| crystal | symmetry | system | method | remark | result |
|---|---|---|---|---|---|
| InPd2Zr | Fm-3m, No. 225 | - | DFT-PBEsol | - | mean density of states in a window of roughly ±0.2 eV centred on EF 0.663 states/eV per atom; average vF 4.132 10⁵ m/s; G_Hill 38.11 GPa; isotropic Young's modulus in the Voigt–Reuss–Hill (VRH) scheme 105.8 GPa; elastic modulus C11 179.2 GPa; elastic modulus C12 147.0 GPa |
| AlCa2O4 | I4/mmm, No. 139 | - | DFT-r2SCAN | - | mean density of states in a window of roughly ±0.2 eV centred on EF 0.901 states/eV per atom |
| RuSc4 | I4/m, No. 87 | - | DFT-PBEsol | - | mean density of states in a window of roughly ±0.2 eV centred on EF 1.097 states/eV per atom |
| cubic perovskite barium metaplumbate | - | - | DFT-r2SCAN | - | mean density of states in a window of roughly ±0.2 eV centred on EF 0.233 states/eV per atom |
| InGa3N3Sb | Cm | +2.4% biaxial strain in the (001) plane | DFT-r2SCAN | doubtful | mean density of states in a window of roughly ±0.2 eV centred on EF 0.143 states/eV per atom; elastic strain energy 5.099 meV atom⁻¹ |
| ReTa2S6 | Cm, No. 8 | - | vdW-DF3-opt2 | - | mean density of states in a window of roughly ±0.2 eV centred on EF 0.386 states/eV per atom |
| La2InGa | P4/mmm | - | DFT-HSE06 | - | mean density of states in a window of roughly ±0.2 eV centred on EF 0.397 states/eV per atom; average vF 4.415 10⁵ m/s |
| AlCo3Nb2 | P4/mmm, No. 123 | - | DFT-HSE06 | - | mean density of states in a window of roughly ±0.2 eV centred on EF 0.448 states/eV per atom |
| MoRu3Ni2 | Amm2 | +2% uniaxial strain along [100], other dimensions held | r2SCAN+rVV10 | - | mean density of states in a window of roughly ±0.2 eV centred on EF 1.024 states/eV per atom; elastic strain energy 8.122 meV atom⁻¹; uniaxial stress (tension positive) 9.991 GPa |
| Ge3Si4C3 | Cm, No. 8 | (100) in-plane biaxial strain of +1% | AM05 | - | mean density of states in a window of roughly ±0.2 eV centred on EF 0.096 states/eV per atom |
| Mo4W3 | Fmm2, No. 42 | pressurized to 6 GPa | SCAN | - | mean density of states in a window of roughly ±0.2 eV centred on EF 0.526 states/eV per atom |
| In2AlNAs2 | P-3m1 | - | DFT (LDA) | - | mean density of states in a window of roughly ±0.2 eV centred on EF 0.359 states/eV per atom |
| CdSn2Se2Te | I4/mmm | - | DFT (LDA) | - | mean density of states in a window of roughly ±0.2 eV centred on EF 0.213 states/eV per atom |
| PbInRh4La4 | C2/m, No. 12 | - | DFT-PBEsol | - | mean density of states in a window of roughly ±0.2 eV centred on EF 0.783 states/eV per atom |
| CdSn4Se5 | I4/mmm | - | DFT-PBEsol | - | mean density of states in a window of roughly ±0.2 eV centred on EF 0.084 states/eV per atom |
| Ga2TiZn | P4/mmm, No. 123 | - | DFT-r2SCAN | - | mean density of states in a window of roughly ±0.2 eV centred on EF 0.258 states/eV per atom; average vF 7.317 10⁵ m/s; G_Hill 75.36 GPa; isotropic Young's modulus in the Voigt–Reuss–Hill (VRH) scheme 186.1 GPa; elastic modulus C11 217.7 GPa; elastic modulus C12 63.84 GPa |
| Fe5Ti | F-43m, No. 216 | - | DFT-HSE06 | doubtful | mean density of states in a window of roughly ±0.2 eV centred on EF 0.171 states/eV per atom; spin polarisation of the electronic states near the Fermi level 28.30 %; maximum site-projected spin moment 3.254 Bohr magnetons |
| VSCl | C2/m, No. 12 | - | rev-vdW-DF2+SOC | - | mean density of states in a window of roughly ±0.2 eV centred on EF 0.681 states/eV per atom |
| NiK2H4 | I4/mmm, No. 139 | - | DFT (LDA) | - | mean density of states in a window of roughly ±0.2 eV centred on EF 0.182 states/eV per atom |
| Zr3Hf3N2 | R32, No. 155 | pressurized to 6 GPa | DFT-r2SCAN | - | mean density of states in a window of roughly ±0.2 eV centred on EF 0.694 states/eV per atom |
| α-ThSi2-type LaSi2 | I41/amd | - | v2-sregTM | - | mean density of states in a window of roughly ±0.2 eV centred on EF 0.500 states/eV per atom |
| Ga2Y2Ge2N | I4/mmm, No. 139 | - | DFT-PBEsol | - | mean density of states in a window of roughly ±0.2 eV centred on EF 0.404 states/eV per atom |
| PdPtGe2Si2 | R-3m, No. 166 | - | DFT-PBEsol | - | mean density of states in a window of roughly ±0.2 eV centred on EF 0.361 states/eV per atom |
| Rh3IrAl4 | P4/mmm | -1% biaxial strain in the (110) plane | DFT-r2SCAN | - | mean density of states in a window of roughly ±0.2 eV centred on EF 0.260 states/eV per atom; elastic strain energy 3.673 meV atom⁻¹; mean in-plane stress (negative in compression) -4.489 GPa |